Calculated properties

Formula; Space group; Functional; Result
rhombohedral GeMg2Pt3; R-3m; r2SCAN meta-GGA; "Fermi-level DOS projected onto Pt 5d orbitals (per eV per Pt atom) 0.21; Fermi-level DOS projected onto Ge 4s orbitals (per eV per Ge atom) 0.019; Fermi-level DOS projected onto Ge 4p orbitals (per eV per Ge atom) 0.46"
monoclinic AgBaScTe3; P21/m; r2SCAN+rVV10; "C44 24.7 GPa; C55 15.4 GPa; C66 35.5 GPa; C15 -7.2 GPa; C25 -1.7 GPa; C35 4.3 GPa"
tetragonal Bi2CaSr; P4/mmm; r2SCAN+rVV10; E_form -0.9 eV/atom
PaCu4Al2; I4/mmm; r2SCAN meta-GGA; "electron occupation of the 3p subshell per aluminum atom 2.5; occupied Al 3p band centre relative to EF -4.02 eV"
tetragonal CaCuPtSi2; I-4m2; r2SCAN meta-GGA; "density of states at the Fermi level with spin-orbit coupling 0.42 per eV per atom; spin-orbit-corrected cohesive energy E_coh 4.79 eV/atom"
triclinic Cu5O13Sc5; P1; r2SCAN meta-GGA; "hole mass along an axis tilted 20° from [111] 2.0 m0; hole mass along an axis tilted 17° from [10−1] 3.6 m0; hole mass along an axis tilted 21° from [1−11] 5.3 m0"
Ir3Pt; P4/mmm; r2SCAN meta-GGA; "average net Bader charge per Ir atom 0.04 e; average net Bader charge per Pt atom -0.13 e"
trigonal Ba3BiHf2O9; P-3m1; r2SCAN meta-GGA; "unsigned quadrupole coupling constant (QCC) of Hf 82.2 MHz; highest pure quadrupole resonance frequency of hafnium 17.6 MHz"
monoclinic Li2S4SiSn; Cm; r2SCAN meta-GGA; "dNN(Si–S) 2.12 Å; dNN(Li–S) 2.46 Å; dNN(Sn–S) 2.66 Å"
monoclinic Ho2Rb3S6Y; C2/m; r2SCAN+rVV10; "hole effective mass along the b axis 0.65 m0; effective mass of holes in the a direction 0.65 m0; mh* (⊥ ab plane) 4.5 m0"
monoclinic Rh2Zn; Cm; r2SCAN meta-GGA; Fermi-level density of states 0.86 per eV per atom
orthorhombic B4CrSc; Pbam; r2SCAN meta-GGA; magnetization M 0.0 μB/atom
triclinic Br8CsH2Os; P-1; r2SCAN+rVV10; "E_above_hull 4 meV/atom; cohesive energy Ec 2.72 eV/atom; mass density 4.76 g cm⁻³; SOC-corrected formation energy -0.564 eV/atom"
KMgInCl4; P21/m; r2SCAN+rVV10; cell volume per atom 29 A^3/atom
orthorhombic CsCuLa2Se4; Cmcm; r2SCAN+rVV10; "electron effective mass along the a axis 0.38 m0; electron effective mass along [010] 0.98 m0; me*[001] 1.9 m0"
rhombohedral F6IrSc; R-3; r2SCAN meta-GGA; cell volume per atom 13 A^3/atom
double perovskite LiO6ReSr2; Fm-3m; r2SCAN shifted to the HSE06 gap; "direct absorption edge (α = 10 μm⁻¹) 3.82 eV; 589 nm absorption coefficient due to k-conserving transitions 0.00 per μm; η_max of an ideal 0.5 μm thick solar cell (direct transitions only) 1.7 %"
tetragonal AuCuSe4Tl2; I-4; r2SCAN+rVV10; "real part of the dielectric function at 633 nm 3.0; imaginary part of the dielectric constant at a wavelength of 633 nm 8.3"
hexagonal As3Rh6ScSi; P-6m2; r2SCAN meta-GGA; ⟨ε2^inter⟩ (800–2500 nm) 28
orthorhombic AcCl4La3O4; Pmm2; r2SCAN meta-GGA; cell volume per atom 20 A^3/atom
monoclinic MgMn5Se6; C2/m; r2SCAN shifted to the HSE06 gap; "long-wavelength refractive index 2.77; high-frequency dielectric constant ε∞ 7.68; optical constant n at 589 nm 3.01; double refraction at long wavelengths 0.034; double refraction for 589 nm light 0.077; direct absorption edge (α = 1 μm⁻¹) 2.79 eV"
monoclinic AgCl8H2Mn; C2/m; r2SCAN+U+rVV10; "hole effective mass along [001] 1.5 m0; hole effective mass along the b axis 9.5 m0; effective mass of holes in the a direction 11 m0"
YNiZn2; Cmcm; r2SCAN meta-GGA; "interband ε2 at 3 eV 15; interband ε2 at 5 eV 5.8"
tetragonal Ce4P5Pa; I4/m; r2SCAN meta-GGA; E_form -1.7 eV/atom